Simulation summary

* sapphire (Al<sub>2</sub>O<sub>3</sub>), N<sub>O</sub>-V<sub>O</sub>, in its lowest form at each charge: r²SCAN (remark: not checked against measurements) (0/+) CTL above the VBM 3.24 eV, pressure coefficient of ε(+1/0) − E<sub>V</sub> -14 meV/GPa, pressure coefficient of the (+1/0) transition level relative to the conduction band, as depth below the CBM 64 meV/GPa
* polar orthorhombic (Pca21) ZrO2 with Sn on 18.8% of the cation sites, stress-free, one quasi-random Zr26Sn6O64 cell, single domain, axis 1 the long one and 3 along the polarization as counted from fluorite: r2SCAN+rVV10 (remark: not checked against measurements) clamped-film piezoelectric coefficient d33,f along c -8.47 pm/V
* glassy phosphosilicate network of composition Si<sub>32</sub>P<sub>4</sub>O<sub>74</sub> with 0.125 P atoms per Si, reaction P-O + HF → P-F + H-O of one molecule with one P-O bond, lowest found in a search over such bonds: r2SCAN+rVV10 (remark: this method missed its lab check on reaction energies; the glass is a bond-switching model) reaction energy relative to the gas-phase molecule and the pristine glass (negative = exothermic) -0.76 eV
* amorphous InGaZnO_x (In/Ga/Zn molar ratio 1/1/2), O atom (bonded to 1 In and 2 Ga; 3.52 Å from the defect) at an O vacancy holding one H (charge +1; as H on metal; the missing O was bonded to 1 In, 1 Ga and 2 Zn; nearest metals Zn at 1.9 Å, Zn at 1.9 Å, In at 2.3 Å, Ga at 2.9 Å and Ga at 3.6 Å): r²SCAN (remark: such values missed their lab check; a learned potential made the glass) ¹⁷O quadrupolar coupling constant C_Q 4.04 MHz, asymmetry parameter of the nuclear quadrupole interaction 0.87
* amorphous InGaZnO<sub>4</sub> quenched at 3 K/ps, In atom (bonded to 5 O; to 6 O without the defect; 2.61 Å from the defect) at an O vacancy holding one H (charge +1; as H on metal; the missing O was bonded to 1 In, 1 Ga and 2 Zn; nearest metals Ga at 1.9 Å, Zn at 2.1 Å, Zn at 2.5 Å, In at 2.6 Å and Ga at 3.5 Å): LAK on r2SCAN geometries (remark: such values missed their lab check, which had only other elements; a learned potential made the glass) quadrupole coupling constant C_Q of ¹¹⁵In -442 MHz
* gallium-doped wurtzite Al<sub>0.67</sub>Sc<sub>0.33</sub>N (16.7% of cation sites), (0001) film at -2% biaxial strain, one quasi-random Al24Sc16Ga8N48 cell: GGA-PBEsol (remark: not checked against measurements) cell length a 3.208 Å, lattice parameter c 5.161 Å
* bare Ru(0001), F atom (in F3W; bonded to W) of the adsorbed product of the step WF4* → WF3* + F* (earlier: WF6 dissociates at its bond to F, then the fragment gives F to the face), coverage 0.99 per nm²: PBEsol ΔSCF on r2SCAN+rVV10 geometries (remark: not checked against measurements; the product may have lower forms) BE(F 1s) + Φ(adsorbate-free surface) − BE(F 1s, F bonded to W in WF<sub>6</sub> gas) -4.52 eV
* amorphous indium-zinc oxide (1:3 In:Zn), Zn atom (with a share of the trapped electrons; neighbours O at 1.96, 2.00 and 2.15 Å; nearest metal Zn at 2.60 Å; 1.76 Å from the defect) at an O vacancy holding one H (charge -1; as H on metal; the missing O was bonded to 1 In and 3 Zn; nearest metals Zn at 1.5 Å, Zn at 1.8 Å, In at 2.0 Å, Zn at 2.5 Å and Zn at 3.1 Å): r²SCAN (remark: a learned potential made the glass; it may ionize in a larger cell; metals trap two of the electrons, and in HSE06 such forms are almost never as stable as charge +1) change in s-orbital occupation in the atomic sphere relative to the same atom in the defect-free structure 0.09